Calculated properties

Pd₂Be (I4/mmm) / r2SCAN / electronic density of states at the Fermi level N(EF) 0.30 per eV per atom
Y₂PdPt (P2₁/m) / r2SCAN / electronic density of states at the Fermi level N(EF) 0.65 per eV per atom
V₄Cr₃Ir (P4/mmm) / r2SCAN / electronic density of states at the Fermi level N(EF) 0.33 per eV per atom
YMgPt2Ge2 (P-3m1) / r2SCAN / electronic density of states at the Fermi level N(EF) 0.38 per eV per atom